Formula, System, Method, Remark, "Core-level C 1s binding energy (from the vacuum level of the adsorbate-free surface, calibrated to one measured line) [eV]"
a-HfO2 functionalized with OH at 6.7 groups/nm², "C atom (bonded to 3 H and B; one of 3 alike) of intact adsorbed BMe3, surface coverage 0.84 nm⁻²", HSE06 ΔSCF on r²SCAN+rVV10 geometries, "its lab check passed, but had no case like this; one small patch, and a learned potential made the glass", 287.49
α-cristobalite SiO2 (101) with silanol number αOH = 4.9 nm⁻² (single silanols), "C atom (in a molecule with no bond to the surface; bonded to 2 H, N and C) of intact adsorbed HNEtMe, surface coverage 0.61 nm⁻²", PBEsol ΔSCF on r²SCAN+rVV10 geometries, "its lab check passed, but had no case like this; at best metastable, as a reacted form is lower", 291.62